Calculated properties

Na6Be2O5 in P-1 was studied in PBE, where its magnetic moment per atom equals 0.00 Bohr magnetons per atom. Within r2SCAN, F6 Rb1 Sb1 in Fm-3m, #225 is found to have a V/N of 25.8 Å³ per atom. Cl4 Hg1 Rb2 in I4/mmm, #139 was studied in r2SCAN, where its magnetic moment per atom equals 0.00 Bohr magnetons per atom. RuBe4Si in F-43m was studied in HSE06, where its computed minimum direct band gap equals 0.40 eV.